DFT results

formula; case; method; remark; result
pristine Cu2O(111); "surface Cu atom (bonded to O, and to Cl of the adsorbate; 0.6 Å below the adsorbate-free surface's top heavy atom) beside reacted SiHCl3 (split into Cl2HSi (on Cu and O) and Cl (on Cu)), coverage 0.81 per nm²"; HSE06 ΔSCF on r2SCAN+rVV10 geometries; "its lab check passed, but had no case like this; another termination may be more stable; the surface is metastable, as it has a lower form; includes a rearrangement of the slab; other products may be lower; less sure for a transition metal in a compound"; Cu 2p3/2 binding energy shift relative to the substrate peak 0.41 eV
hydroxylated monoclinic HfO2(-111), with 2.3 terminal OH and 2.3 bridging OH per nm²; "Cu atom (in C5H12CuSi; bonded to 2 C, and to 2 O of the surface) of the adsorbed product of the step O-H* + Cu(hfac)(vtms) → O-Cu(vtms)* + Hhfac (vtms = vinyltrimethylsilane), coverage 0.76 per nm²"; PBEsol ΔSCF on r2SCAN+rVV10 geometries; "not checked against measurements; the product may have lower forms; less sure for a transition metal in a compound"; core-level Cu 2p3/2 binding-energy shift (relative to Cu bonded to 2 O and 2 C in gaseous Cu(hfac)(vtms)) -1.22 eV